DFT results

The (001) surface of InI [Cmcm, #63] (d_slab = 11.7 Å) was studied in DFT-LDA (remark: doubtful: it includes the strain energy of another functional's geometry), where its E_surf equals 0.24 J/m2.
Within DFT (PBEsol), the (010) surface of SnGe2Se3 [Cm, #8] (d_slab = 4.0 Å) is found to have an E_surf of 0.24 J/m2.
Within PET-OMAD-S (machine-learned potential), the (11-20) surface of ordered Hg0.8Zn0.2Se [R3m, #160] (d_slab = 8.7 Å) is found to have an E_surf of 0.18 J/m2.
Within PET-MAD-S 1.6 (machine-learned potential), the (100) surface of Lu4S5O [C2, #5] (d_slab = 9.8 Å) is found to have an E_surf of 0.74 J/m2.
The (11-20) surface of CaZn2Sb2 [P-3m1, #164] (d_slab = 4.4 Å) was studied in DFT (PBE) (remark: doubtful: it includes the strain energy of another functional's geometry), where its E_surf equals 0.36 J/m2.
Within DFT (PBEsol), the (001) surface of orthorhombic PtSi (d_slab = 12.0 Å) (remark: doubtful: it includes the strain energy of another functional's geometry) is found to have an E_surf of 1.73 J/m2.
The (0001) surface of ScCd3 [P63/mmc, #194] (d_slab = 9.8 Å) was studied in DFT (PBEsol) (remark: doubtful: it includes the strain energy of another functional's geometry), where its E_surf equals 0.99 J/m2.
Within RPBE, the (11-20) surface of CoCu [P-6m2, #187] (d_slab = 6.1 Å) (remark: doubtful: it includes the strain energy of another functional's geometry) is found to have an E_surf of 1.65 J/m2.
Within DFT (PBE), the (010) surface of MgZn2O3 [Imm2, #44] (d_slab = 14.5 Å) (remark: doubtful: it includes the strain energy of another functional's geometry) is found to have an E_surf of 0.95 J/m2.
Within SevenNet-0 (machine-learned potential), the (010) surface of FeNbO4 [Cmmm, #65] (d_slab = 6.7 Å) (remark: not the ground state) is found to have an E_surf of 0.26 J/m2.
The (010) surface of In2GaAs2Sb [Imm2, #44] (d_slab = 13.1 Å) was studied in DFT (PBEsol) (remark: doubtful: it includes the strain energy of another functional's geometry), where its E_surf equals 0.55 J/m2.
Within rigid-ion Morse (force field), the (100) surface of TiSnO4 [Pmn21] (9.2 Å film) is found to have an E_surf of 2.22 J/m2.
The (001) surface of Cd [I4/mmm, #139] (d_slab = 13.0 Å) was studied in WC (remark: doubtful: it includes the strain energy of another functional's geometry), where its E_surf equals 0.91 J/m2. In experiments on Cd (phase not stated), the mean surface energy is 0.675 J/m² (563 to 573 K).
The (110) surface of ordered Zr0.5Ti0.5O2 [Pmc21, #26] (d_slab = 10.8 Å) was studied in RPBE (remark: doubtful: it includes the strain energy of another functional's geometry), where its E_surf equals 0.34 J/m2.
The (110) surface of B1 RbH (d_slab = 12.6 Å) was studied in TPSS (remark: doubtful: it includes the strain energy of another functional's geometry), where its E_surf equals 0.24 J/m2.
The (110) surface of Li2AgIn [F-43m, #216] (d_slab = 4.6 Å) was studied in SevenNet-l3i5 (machine-learned potential), where its E_surf equals 0.51 J/m2.